WC run on U₃WN₈ (space group Pm3̄m, no. 221) (remark: doubtful: it includes the strain energy of another functional's geometry) finished: energy of mixing from UN2 and WN2 in the Fm-3m structure = 65.54 meV/atom